First-principles data

supported cluster of 5 manganese atoms on bare β-Mo2N(001), best structure from the search, no reaction with the substrate / PBEsol (remark: the same calculation in r2SCAN+rVV10 missed its lab check; rests on an intact structure that is metastable against reacting with the surface) / cluster binding energy per atom vs. separated adatoms on the surface (positive = bound): 0.38 eV / dissociation energy for loss of one atom as an isolated adatom: 0.44 eV / per-atom atomization energy of the supported cluster, to free atoms and the bare surface: 3.74 eV / E_3 + E_2 − EN (adsorbed clusters, N the total number of atoms): 1.13 eV
Sb6 cluster adsorbed on clean TaC(100), best structure from the search, no reaction with the substrate / RPBE (remark: the same calculation in r2SCAN+rVV10 missed its lab check) / cluster binding energy per atom vs. separated adatoms on the surface (positive = bound): -0.19 eV / dissociation energy for loss of one atom as an isolated adatom: -0.29 eV / per-atom atomization energy of the supported cluster, to free atoms and the bare surface: 2.43 eV / E_4 + E_2 − EN (adsorbed clusters, N the total number of atoms): 0.27 eV / E_3 + E_3 − EN (adsorbed clusters, N the total number of atoms): 0.44 eV
magnesium cluster containing 6 atoms, supported on rhodium(111), best structure from the search, no reaction with the substrate / r2SCAN+rVV10 (remark: this method missed its lab check; a larger cell may hold a lower, longer shape; the program warned about an electronic state; the slab's magnetism may be an artefact) / cluster binding energy per atom vs. separated adatoms on the surface (positive = bound): -0.05 eV / dissociation energy for loss of one atom as an isolated adatom: -0.07 eV / energy per atom relative to the bulk metal: -0.96 eV / per-atom atomization energy of the supported cluster, to free atoms and the bare surface: 2.78 eV / E_4 + E_2 − EN (adsorbed clusters, N the total number of atoms): -0.07 eV / E_3 + E_3 − EN (adsorbed clusters, N the total number of atoms): -0.21 eV
Re4 cluster adsorbed on clean NiAl(110), best structure from the search, no reaction with the substrate / RPBE (remark: the same calculation in r2SCAN+rVV10 missed its lab check) / cluster binding energy per atom vs. separated adatoms on the surface (positive = bound): 1.72 eV / dissociation energy for loss of one atom as an isolated adatom: 3.10 eV / energy per atom relative to the bulk metal: 1.97 eV / per-atom atomization energy of the supported cluster, to free atoms and the bare surface: 5.07 eV / E_2 + E_2 − EN (adsorbed clusters, N the total number of atoms): 3.70 eV
cluster of 4 Zn atoms on adsorbate-free Ge(100) in the p(2×2) buckled-dimer reconstruction, best structure from the search, no reaction with the substrate / rev-vdW-DF2 (remark: the same calculation in r2SCAN+rVV10 missed its lab check; may include a change of the surface itself) / cluster binding energy per atom vs. separated adatoms on the surface (positive = bound): 0.09 eV / dissociation energy for loss of one atom as an isolated adatom: 0.04 eV / energy per atom relative to the bulk metal: 0.15 eV / per-atom atomization energy of the supported cluster, to free atoms and the bare surface: 0.95 eV / E_2 + E_2 − EN (adsorbed clusters, N the total number of atoms): 0.27 eV
a 4-atom Au cluster on monolayer MoTe2, lowest form found, unreacted with the surface / r2SCAN+rVV10 (remark: this method missed its lab check) / cluster binding energy per atom vs. separated adatoms on the surface (positive = bound): 1.01 eV / dissociation energy for loss of one atom as an isolated adatom: 1.66 eV / energy per atom relative to the bulk metal: 1.42 eV / per-atom atomization energy of the supported cluster, to free atoms and the bare surface: 2.40 eV / E_2 + E_2 − EN (adsorbed clusters, N the total number of atoms): 1.40 eV
Mn_6 cluster on the clean W-terminated WC(0001) surface, best structure from the search, no reaction with the substrate / RPBE (remark: the same calculation in r2SCAN+rVV10 missed its lab check; a larger cell may hold a lower, longer shape) / cluster binding energy per atom vs. separated adatoms on the surface (positive = bound): 0.40 eV / dissociation energy for loss of one atom as an isolated adatom: 0.57 eV / per-atom atomization energy of the supported cluster, to free atoms and the bare surface: 2.97 eV / E_4 + E_2 − EN (adsorbed clusters, N the total number of atoms): 1.03 eV / E_3 + E_3 − EN (adsorbed clusters, N the total number of atoms): 0.51 eV
Mg_2 on tetragonal W2N (β-Mo2N type), clean (001) surface, best structure from the search, no reaction with the substrate / PBEsol (remark: the same calculation in r2SCAN+rVV10 missed its lab check; the surface is metastable, as it has a lower form) / cluster binding energy per atom vs. separated adatoms on the surface (positive = bound): 0.09 eV / dissociation energy for loss of one atom as an isolated adatom: 0.18 eV / energy per atom relative to the bulk metal: -0.47 eV / per-atom atomization energy of the supported cluster, to free atoms and the bare surface: 2.18 eV
a 2-atom Rh cluster on bare monoclinic ZrO2(-111), lowest form found, unreacted with the surface / rev-vdW-DF2 (remark: the same calculation in r2SCAN+rVV10 missed its lab check; rests on an intact structure that is metastable against reacting with the surface) / cluster binding energy per atom vs. separated adatoms on the surface (positive = bound): 0.74 eV / dissociation energy for loss of one atom as an isolated adatom: 1.47 eV
Sn3 cluster adsorbed on clean ZrN(100), best structure from the search, no reaction with the substrate / r2SCAN+rVV10 (remark: this method missed its lab check) / cluster binding energy per atom vs. separated adatoms on the surface (positive = bound): -0.18 eV / dissociation energy for loss of one atom as an isolated adatom: -0.23 eV / per-atom atomization energy of the supported cluster, to free atoms and the bare surface: 3.71 eV
a 3-atom Zn cluster on bare TiC(100), lowest form found, unreacted with the surface / PBEsol (remark: the same calculation in r2SCAN+rVV10 missed its lab check) / cluster binding energy per atom vs. separated adatoms on the surface (positive = bound): 0.69 eV / dissociation energy for loss of one atom as an isolated adatom: 1.08 eV / energy per atom relative to the bulk metal: 0.51 eV / per-atom atomization energy of the supported cluster, to free atoms and the bare surface: 1.07 eV
Re_5/CH3–Si(111) (one CH3 on each top-layer Si atom), best structure from the search, no reaction with the substrate / PBEsol (remark: the same calculation in r2SCAN+rVV10 missed its lab check; rests on an intact structure that is metastable against reacting with the surface) / cluster binding energy per atom vs. separated adatoms on the surface (positive = bound): 4.43 eV / E_3 + E_2 − EN (adsorbed clusters, N the total number of atoms): 7.38 eV